Calculated properties

When Hf2NbMo3 (No. 166) is calculated with PET-MAD-S 1.6 (machine-learned potential), the stiffness matrix element C44 is 54.13 GPa, the Poisson's ratio (Hill) is 0.337, the longitudinal sound velocity vl (polycrystalline) is 4.764 km s⁻¹, the aggregate shear-wave velocity VS is 2.363 km s⁻¹ and the elastic-constant Debye temperature TD is 299.2 K.
When SrLa2SnO6 (No. 148) is calculated with SevenNet-l3i5 (machine-learned potential), the stiffness matrix element C44 is 38.97 GPa, the Poisson's ratio (Hill) is 0.277, the longitudinal sound velocity vl (polycrystalline) is 5.060 km s⁻¹, the aggregate shear-wave velocity VS is 2.809 km s⁻¹ and the elastic-constant Debye temperature TD is 367.8 K.
When Co2Ag2Cu (No. 160) is calculated with EAM (force field), the stiffness matrix element C44 is 38.73 GPa, the Poisson's ratio (Hill) is 0.359, the longitudinal sound velocity vl (polycrystalline) is 4.609 km s⁻¹, the aggregate shear-wave velocity VS is 2.160 km s⁻¹ and the elastic-constant Debye temperature TD is 300.8 K.
When CuZrP2 (No. 129) is calculated with PET-OMat-S (machine-learned potential), the stiffness matrix element C44 is 72.32 GPa, the Poisson's ratio (Hill) is 0.276, the longitudinal sound velocity vl (polycrystalline) is 6.201 km s⁻¹, the aggregate shear-wave velocity VS is 3.449 km s⁻¹ and the elastic-constant Debye temperature TD is 463.2 K.
We ran MACE-MPA-0 (machine-learned potential) on Pb3Cd2Se5 (R-3m) and found that its stiffness matrix element C44 is 22.14 GPa, its Poisson's ratio (Hill) is 0.330, its longitudinal sound velocity vl (polycrystalline) is 3.125 km s⁻¹, its aggregate shear-wave velocity VS is 1.575 km s⁻¹ and its elastic-constant Debye temperature TD is 174.6 K.
When ordered CsLaTe0.5Se1.5 (No. 156) is calculated with SevenNet-l3i5 (machine-learned potential), the stiffness matrix element C44 is 12.20 GPa, the Poisson's ratio (Hill) is 0.290, the longitudinal sound velocity vl (polycrystalline) is 2.973 km s⁻¹, the aggregate shear-wave velocity VS is 1.618 km s⁻¹ and the elastic-constant Debye temperature TD is 158.8 K.
We ran DFT-PBEsol on ordered HgS0.4Te0.6 (No. 119) and found that its stiffness matrix element C44 is 15.35 GPa, its Poisson's ratio (Hill) is 0.378, its longitudinal sound velocity vl (polycrystalline) is 2.869 km s⁻¹, its aggregate shear-wave velocity VS is 1.272 km s⁻¹ and its elastic-constant Debye temperature TD is 136.3 K.
We ran MACE-MPA-0 (machine-learned potential) on Li2BaSiO4 (No. 121) (at the lattice parameters of Li2BaGeO4) and found that its stiffness matrix element C44 is 23.04 GPa, its Poisson's ratio (Hill) is 0.300, its longitudinal sound velocity vl (polycrystalline) is 5.156 km s⁻¹, its aggregate shear-wave velocity VS is 2.758 km s⁻¹ and its elastic-constant Debye temperature TD is 385.2 K.